Simulation summary

compound; space group; system; theory; formation energy from the elements [eV atom⁻¹]; measured
tetragonal Au2O; P4/nmm, no. 129; no spin; r2SCAN+rVV10; 0.3; -
hexagonal VZn2; P6/mmm, no. 191; -; r2SCAN+D4; -0.1; -
YGaMoO6; P21/c; -; r2SCAN; -2.6; -
rhombohedral Zr2TiN4; R-3m, no. 166; -; r2SCAN; -1.5; -
rhombohedral Sc5Nb3Fe6Be9Al; R3m, no. 160; -; PBEsol; -0.2; -
Sc3AsO6; P-1; -; r2SCAN+rVV10; -3.2; -
Al5Sb4P; P21; -; r2SCAN+rVV10; -0.3; -
triclinic Zn2InN; P1, no. 1; -; r2SCAN; 0.0; -
CdSn2As2; Pc; -; r2SCAN+rVV10; -0.1; -
orthorhombic Zr6MnRu3Al2O2; Imm2, no. 44; -; r2SCAN; -1.3; -
Ni3Te5; P63/mmc; -; r2SCAN+rVV10; -0.2; -
ScNiAg3Bi3; P3m1; -; r2SCAN+rVV10; -0.2; -
rhombohedral NiTe; R-3m, no. 166; -; r2SCAN+rVV10; -0.2; NiTe (NiAs type, P63/mmc): formation enthalpy -8.52 kcal/mol (298 K)
monoclinic Bi2TaO5; P21/c, no. 14; -; r2SCAN+rVV10; -2.0; -
rhombohedral Bi2ZnTiO6; R3, no. 146; -; r2SCAN; -2.0; -
rhombohedral YInSe2; R-3m, no. 166; -; r2SCAN+rVV10; -1.5; -